compound, space group, system, method, result
AuInS2, P3m1, -, PET-MAD-S 1.6 (machine-learned potential), volume 24.5 Å³ per atom
MnCo7, P4/mmm, +2.4% biaxial strain in the (001) plane, DFT (PBEsol), strain normal to the (001) plane -2.704 %